Computed values

- HfI4 (C2/c), Te on I's site: the study of a defect (r²SCAN+rVV10, against HSE06's band edges) defect's formation energy in mid-gap, under the growth that favours it 1.24 eV
- Ba2 Ga1 O6 Ta1 (No. 225), copper interstitial: the study of a defect (r²SCAN, against HSE06's band edges) defect's formation energy in mid-gap, under the growth that favours it 4.68 eV, mid-gap cost of interstitial Cu from its element 4.68 eV
- GaAlO3 (R-3), Si on Ga's site: the study of a defect (r²SCAN, against HSE06's band edges, with one trapped carrier's self-interaction removed) defect's formation energy in mid-gap, under the growth that favours it 0.46 eV
- Be1 Ga2 O4 (No. 148), hydrogen interstitial: the study of a defect (r²SCAN, against HSE06's band edges) defect's formation energy in mid-gap, under the growth that favours it 0.35 eV
- Ba1 O2 Te1 Zr1 (No. 99), hydrogen interstitial: the study of a defect (r²SCAN, against HSE06's band edges) defect's formation energy in mid-gap, under the growth that favours it 0.96 eV
- Li1 O4 Pt1 Rh1 (No. 11), substitutional nitrogen on the oxygen site: the study of a defect (r²SCAN, against HSE06's band edges, with one trapped carrier's self-interaction removed) defect's formation energy in mid-gap, under the growth that favours it 2.21 eV
- Al1 Ga2 Se3 (No. 165), hydrogen interstitial: the study of a defect (r²SCAN+rVV10, against HSE06's band edges) defect's formation energy in mid-gap, under the growth that favours it 1.44 eV
- Al1 As4 Li1 Si2 (No. 7), substitutional indium on the aluminum site: the study of a defect (r²SCAN, against HSE06's band edges) defect's formation energy in mid-gap, under the growth that favours it -0.04 eV
- Al1 B2 Ga1 O6 (No. 148), gold interstitial: the study of a defect (r²SCAN, against HSE06's band edges) defect's formation energy in mid-gap, under the growth that favours it 9.25 eV, mid-gap cost of interstitial Au from its element 9.25 eV
- Bi2 Cu3 La1 O3 Se3 (No. 59), hydrogen interstitial: the study of a defect (r²SCAN, against HSE06's band edges) defect's formation energy in mid-gap, under the growth that favours it 1.75 eV
- Ba1 Ga1 I3 (No. 62), hydrogen interstitial: the study of a defect (r²SCAN, against HSE06's band edges) defect's formation energy in mid-gap, under the growth that favours it 0.91 eV
- calcium metagermanate perovskite (No. 62), fluorine interstitial: the study of a defect (r²SCAN, against HSE06's band edges) defect's formation energy in mid-gap, under the growth that favours it 3.89 eV, mid-gap cost of interstitial F from its element 0.46 eV
- RbGaS2 (C2/c), P on S's site: the study of a defect (r²SCAN, against HSE06's band edges) defect's formation energy in mid-gap, under the growth that favours it 1.23 eV, peak energy of the acceptor's emission 1.36 eV
- As1 In7 P6 (No. 36), hydrogen interstitial: the study of a defect (r²SCAN+rVV10, against HSE06's band edges) defect's formation energy in mid-gap, under the growth that favours it 1.71 eV
- Ga1 Ge1 N4 P1 (No. 146), substitutional iron on the gallium site: the study of a defect (r²SCAN, against HSE06's band edges) defect's formation energy in mid-gap, under the growth that favours it 1.40 eV
- coesite (silicon dioxide), substitutional nitrogen on the oxygen site: the study of a defect (r²SCAN, against HSE06's band edges) defect's formation energy in mid-gap, under the growth that favours it 2.25 eV